Task: estimate the PBE result for TiSi (Cmmm) (-3.6% uniaxial strain along [001]).
Answer: DOS within ~0.2 eV of E_F 0.636 states/eV per atom, mean carrier speed at the Fermi energy 4.190 10⁵ m/s and applied uniaxial stress (σ > 0 for tension) -5.853 GPa

Task: estimate the r²SCAN result for a sheet of W2Se3Te (remark: doubtful).
Answer: EA 3.9 eV

Q: What does PBE+D3(BJ) give for AsGaSe2Te (R3m)?
A: The ρ_calc is 6.138 g/cc, the ⟨d_NN⟩ is 2.673 Å, the a is 3.822 Å, the cell length c is 27.60 Å and the average As-site bond length (6 nearest neighbors) is 2.794 Å.

Q: What does r²SCAN give for antifluorite dilithium telluride (at 6 GPa) (remark: without LO-TO splitting)?
A: The highest phonon wavenumber at q = 0 (without LO–TO splitting) is 370 cm-1.

Task: estimate the GFN1-xTB (tight binding) result for GeSn5 (P3m1) (-3% uniaxial strain along [0001]).
Answer: V/N 32 A^3/atom

Q: What does PBEsol give for SrYCoO4 (Cmmm) (67% unlike-species pairs, Amm2 ordering)?
A: The magnetic moment per atom is 0.0 Bohr magnetons per atom.

Task: estimate the PBE result for WMoAl10 (P312) (+1% strain along [1-100], no Poisson relaxation).
Answer: ⟨d_NN⟩ 2.758 Å, shortest Mo–neighbor distance in the first coordination shell 2.753 Å and maximum distance from Mo to its first-shell neighbors 2.867 Å

Task: estimate the PBE result for ReMoO6 (P4/mmm).
Answer: DOS within ~0.2 eV of E_F 0.161 states/eV per atom

Q: What does PBE+D3(BJ) give for TaNbO2S2 (Cm) (+1.6% biaxial strain in the (100) plane)?
A: The a is 11.26 Å, the cell length b is 3.217 Å, the cell length c is 5.381 Å, the ρ_calc is 6.306 g/cc, the ⟨d_NN⟩ is 2.199 Å and the shortest Ta–neighbor distance in the first coordination shell is 2.041 Å.

Task: estimate the MACE-MPA-0 (machine-learned potential) result for NbWMo6 (Pmmm) (under uniaxial strain of +1.2% in the [100] direction).
Answer: V/N 16 A^3/atom

Task: estimate the PET-OMat-S (machine-learned potential) result for ZrNbNi2 (Pm).
Answer: E_form -0.3 eV per atom

Q: What does PBE give for Ni4SiGe3 (Pm) (at 6 GPa)?
A: The V/N is 13 A^3/atom.

Q: What does PBE give for HfSiC2 (P3m1) (+3% biaxial strain in the (0001) plane)?
A: The V/N is 14 A^3/atom.

Q: What does PBEsol give for KBiHf2O6 (Amm2)?
A: The average electron effective mass is 1.07 mₑ.

Q: What does MACE-MPA-0 (machine-learned potential) give for Ti2GaAl (Cmmm)?
A: The B_0 is 124 GPa.

Q: What does PET-OMAD-S (machine-learned potential) give for ZrTiMo4N6 (P-3m1) (under biaxial strain of +1.5% in the (0001) plane)?
A: The V/N is 10 A^3/atom.

Q: What does r2SCAN+rVV10 give for VCoSi (Pnma) (sheared by +3.38% between the [001] and [010] axes)?
A: The DOS within ~0.4 eV of E_F is 0.619 states/eV per atom.

Task: estimate the PET-OMat-S+D3(BJ) (machine-learned potential) result for Al3NO3 (R-3m) (+1% uniaxial strain along [0001]).
Answer: V/N 9 A^3/atom

Q: What does r²SCAN give for ScAlN2 (P4/mmm)?
A: The second-order elastic constant C33 is 409.9 GPa and the second-order elastic constant C44 is 217.8 GPa.

Q: What does PBE give for ZnNi2O4 (Imma) (under uniaxial strain of -0.75% in the [100] direction)?
A: The magnetic moment per atom is 0.0 Bohr magnetons per atom.

Q: What does BLYP give for Co3In2Te2 (R-3m) (opposite spins on successive (0001) layers)?
A: The DOS within ~0.4 eV of E_F is 0.967 states/eV per atom and the largest on-site spin moment is 0.451 Bohr magnetons.

Task: estimate the r2SCAN+rVV10 result for rutile-type manganese difluoride.
Answer: largest on-site spin moment 4.213 Bohr magnetons
As measured, it has an ordered moment of 5 μB (rutile, for Mn).

Q: What does HSE06 give for PbSnBi2 (P3m1)?
A: The calculated energy band gap is 0.0 eV.

Q: What does HSE03 give for BaPbTi2O6 (P4mm)?
A: The calculated energy band gap is 2.9 eV.